Simulation summary

[r²SCAN+rVV10//rev-vdW-DF2] reaction Ru(Cp)* → Ru(cyclo[CCHCHCHCH])* + H* on Ru(0001) precovered with 3.9 CN per nm², 1.02 nm² cell (remark: the same calculation in rev-vdW-DF2 missed its lab check on clean surfaces' barriers): barrier height from the adsorbed reactant to the transition state = 1.05 eV, reverse Ea relative to isolated adsorbed products = 0.96 eV
[optB88-vdW//rev-vdW-DF2] removal of the CH₃C(O)CC(CH₃)O ligand from adsorbed Mo(CH₃C(O)CC(CH₃)O) on Mo(110) to form Mo* + CH₃C(O)CC(CH₃)O* (remark: the same calculation in rev-vdW-DF2 missed its lab check): barrier height from the adsorbed reactant to the transition state = 0.52 eV